Calculated properties

Compound & Space group & System & Theory & Result & expt. \\
\hline
spinel ZnGa₂O₄ & Fd3̄m & pressure: 3 GPa & r2SCAN & calculated band gap 3.28 eV & - \\
NaAg₃ZrSe₄ & P4̄3m & - & HSE06 & calculated smallest direct gap 2.695 eV & - \\
SrRuP & P4/nmm & - & optB88-vdW & density of states within about 0.4 eV of the Fermi level 0.567 states/eV per atom & - \\
NbCo₃ & Fmmm & - & PBEsol & net magnetic moment 0.49 μB/atom & NbCo3 (C15, Fd-3m): saturation moment per atom 0.128 μB \\